## Mn substituted for Al at the (211) twin boundary of θ-phase CuAl2, Al substitutional site, 1.3 Å off the boundary plane, 1 solute/0.74 nm²
r2SCAN meta-GGA results
remark: not checked against measurements
segregation energy from substitutional solution in the CuAl2 bulk (negative when the solute is bound): -0.17 eV

## Mn substituting for Cu at the coincidence interface of Al-terminated θ-CuAl2(001) with O-terminated α-quartz SiO2(0001), solute substitution for Cu at a distance of 2.3 Å from the interface plane, one solute per 1.08 nm², 3:5 surface-cell coincidence, 15° rotation, strain on SiO2 3.5% and -0.4%
r2SCAN meta-GGA results
remark: not checked against measurements; an idealized interface, with no sites tried inside the SiO2; the partner has distorted
segregation energy from substitutional solution in the CuAl2 bulk (negative when the solute is bound): 0.21 eV